Computed values

r²SCAN on HSE06 geometries run on wurtzite AlN [P63mc], Pd on the Al site, charge +1, spin 1, about C3v symmetry, nucleus: Al with 4 N at 1.87 to 1.89 Å, 3.18 Å from the atom with the most spin, mean of 6 alike (remark: the isotropic part lacks core polarization) finished: ²⁷Al isotropic hyperfine coupling constant = -0.58 MHz, ²⁷Al dipolar hyperfine coupling b (A∥ = a_iso + 2b) = 0.79 MHz
PBEsol on HSE06 geometries run on α-Al2O3, Ge on the Al site next to C on the O site, charge +1, spin 1, about C1 symmetry, nucleus: Al with 5 O at 1.82 to 2.04 Å and 1 C at 2.11 Å, 2.11 Å from the atom with the most spin (remark: the isotropic part lacks core polarization) finished: ²⁷Al isotropic hyperfine coupling constant = 18.8 MHz, ²⁷Al dipolar hyperfine coupling b (A∥ = a_iso + 2b) = 4.13 MHz